Simulation summary

| Crystal | Theory | Result |
|---|---|---|
| oxygen on Rh(111) at -1.3% strain | PET-MAD (a learned potential) | adsorption energy ΔE_O at θ = 1/4 ML -2.84 eV; oxygen adsorption energy for the coverage step from 1/4 to 1/2 ML -2.33 eV; differential O adsorption energy from 1/2 to 1 ML -1.09 eV; perpendicular O vibrational frequency at 1/4 ML 526 cm⁻¹ |
| Ru (10$\bar{1}$2) GB with C at both interstitial site 1 and the small-volume substitutional site | PET-MAD (a learned potential) | ΔE$_{seg}$ per defect -0.68 eV; grain boundary energy -0.529 J/m^2; grain-boundary free volume 0.624 angstrom |
| selenium incorporated in the film on the silicon site surrounded by 5 titanium and 1 silicon atoms (site 6) in sample 10 of silicon contacted with amorphous Ti$_{0.50}$Si$_{0.50}$ | r2SCAN (VASP, relaxed) | segregation energy with respect to a bulk site -1.69 eV; change in electron Schottky barrier height 0.0314 eV; volume increase due to the dopant -0.231 Å3 |
| As-doped a-Ti$_{0.50}$(Si,Ge)0.50/Si$_{0.5}$Ge$_{0.5}$ contact (sample 10, dopant on Ge site 4 in plane 2, next to 2 Ti, 2 Ge and 1 Si) | PET-MAD (a learned potential, unrelaxed) | segregation energy with respect to a bulk site -0.37 eV |